With ωB97M-V//PBE0-D3(BJ), we obtain for the gas-phase reaction MnCp(CO)2(NMe3) → MnCp(CO)(NMe3) + CO (remark: this method missed its lab check; unsure, as CCSD(T) disagrees; a ground state's spin is unsure) a reaction free energy at 700 K and 1 bar of 5 kJ mol⁻¹.
With ωB97M-V//PBE0-D3(BJ), we obtain for the gas-phase reaction Ag(hfac)(CNMe) → Ag(hfac) + CNMe (CNMe: methyl isocyanide, hfac: hexafluoroacetylacetonato) (remark: not checked against measurements) a reaction free energy at 700 K and 1 bar of 31 kJ mol⁻¹.